Calculated properties

Compound  System  Functional  Remark  Result
pristine Mo(110)  reaction BuCCH → C6H9* + H* (by C-H scission; BuCCH = 1-hexyne), 1.12 nm² surface unit cell, gas-phase pressure of 10 Pa  transition-state theory on r2SCAN+rVV10  this method missed its lab check on sticking probabilities; assumes that the H is carried off  log10 of the net turnover frequency in s⁻¹ at 150 °C, neglecting competing reactions 1.6; log10 of the net turnover frequency in s⁻¹ at 250 °C, neglecting competing reactions 3.8; log10 of the net turnover frequency in s⁻¹ at 350 °C, neglecting competing reactions 4.3; log10 of the net turnover frequency in s⁻¹ at 450 °C, neglecting competing reactions 4.3
low-cristobalite SiO<sub>2</sub>(101) with 4.9 single silanol groups per square nanometre  reaction O-Hf(OEt)3* + H2O → O-Hf(OH)(OEt)2* + EtOH (co-reactant's ligand exchange; following O-H* + Hf(OEt)4 → O-Hf(OEt)3* + EtOH; the grafted Hf is bonded to one O and one OH of the surface), surface cell area 1.63 nm²  transition-state theory on HSE06-D3(BJ)//r2SCAN+rVV10  r2SCAN+rVV10 missed its lab check on barriers; the products lie above the transition state  log₁₀ of the first-order rate constant for reaction from the adsorbed state, in s⁻¹, at 100 °C 9.6; log₁₀ of the first-order rate constant for reaction from the adsorbed state, in s⁻¹, at 200 °C 10.2; log₁₀ of the first-order rate constant for reaction from the adsorbed state, in s⁻¹, at 300 °C 10.6; log₁₀ of the first-order rate constant for reaction from the adsorbed state, in s⁻¹, at 400 °C 10.9
a-InGaZnO<sub>4</sub> obtained at a quenching rate of 270 K ps⁻¹  Ga atom (bonded to 4 O; 3.63 Å from the defect) at an O vacancy holding two H (charge 0; as two H on metals; the missing O was bonded to 3 Zn; nearest metals Zn at 1.6 Å, Zn at 2.1 Å, Zn at 2.3 Å, Zn at 3.1 Å and In at 3.7 Å)  HSE06 on r2SCAN geometries  such values missed their lab check; a learned potential made the glass; the sign means little, as η is near 1  ⁷¹Ga quadrupole coupling constant (C_Q) 13.6 MHz
bare Ru(0001)  reaction Ru(dmpd)2 → C14H21Ru* + H* (by C-H scission; Ru(dmpd)2 = bis(2,4-dimethylpentadienyl)ruthenium) at a full inhibitor layer of (dimethylamino)trimethylsilane (bound by SiMe3(NMe2) → SiC5H14N* + ½ H2; 1.9 per nm²), less one molecule per cell,, 1.57 nm² cell  rev-vdW-DF2//r2SCAN+rVV10  not checked against measurements; the inhibitors move aside, over an unknown barrier  transition-state energy relative to the separated reactants -1.53 eV; transition-state energy relative to the adsorbed state 0.06 eV; ΔE<sub>TS</sub>, inhibited minus uninhibited surface, each at its best site 1.43 eV; ΔE<sub>rxn</sub> (separated reactants → adsorbed products) -2.15 eV
monoclinic HfO<sub>2</sub>  N interstitial, -1 charge state, on the oxygen site with 3 hafnium neighbors between 2.04 and 2.14 Å  r2SCAN  -  QTAIM charge of a single O atom 3.1 Å away from the defect centre -1.29 e; QTAIM charge of a single Hf atom 3.1 Å away from the defect centre 2.65 e; QTAIM charge of a single O atom 3.2 Å away from the defect centre -1.30 e; QTAIM charge of a single O atom 3.3 Å away from the defect centre -1.36 e; QTAIM charge of a single O atom 3.5 Å away from the defect centre -1.29 e; QTAIM charge of a single O atom 3.6 Å away from the defect centre -1.34 e
Si  O interstitial paired with a Sb substitutional, charge +1, atom: Sb with 4 Si at 2.54 to 2.56 Å and 1 O at 3.26 Å, part of the defect  PBEsol ΔSCF on r2SCAN geometries  such values missed their lab check, which had only other elements; one k-point can split like atoms by about 0.3 eV  Sb 3d binding energy minus that of antimony substituting for silicon in charge state +1 -0.10 eV
amorphous Al<sub>2</sub>O<sub>3</sub> surface with OH at an areal density of 7.2 nm⁻²  C atom (bonded to H, O and 2 C) of intact adsorbed iPrOH, θ = 0.90 nm⁻²  r2SCAN on r2SCAN+rVV10 geometries  one small patch, and a learned potential made the glass; the surface is metastable, as it has a lower form  ground-state q<sub>Bader</sub>(C) 0.44 e; atoms-in-molecules (AIM) charge on C with the core vacancy present and its charge counted -0.61 e; gain in QTAIM electron population of the adsorbate due to the core hole (exaggerates the charge transfer) 0.10
NH<sub>2</sub>/NH-terminated amorphous Si<sub>3</sub>N<sub>4</sub> (4.3 NH<sub>2</sub>/nm², 4.3 NH/nm²)  inhibitor layer of methanethiol (bound by MeSH + NH2* → CH3S* + NH3), 1.16 nm² surface unit cell  optB88-vdW//r2SCAN+rVV10  r2SCAN+rVV10 missed its lab check on layers' densities and losses; one patch of a glass that a learned potential made; the slab has a lower form; this layer may not form  reaction energy per newly adsorbed molecule as the surface density rises from 0 to 0.9 molecules/nm² -0.26 eV; reaction energy per newly adsorbed molecule as the surface density rises from 0.9 to 1.7 molecules/nm² -0.22 eV; reaction energy per newly adsorbed molecule as the surface density rises from 1.7 to 2.6 molecules/nm² -0.13 eV; reaction energy per newly adsorbed molecule as the surface density rises from 2.6 to 3.4 molecules/nm² -0.03 eV; reaction energy per newly adsorbed molecule as the surface density rises from 3.4 to 4.3 molecules/nm² 0.44 eV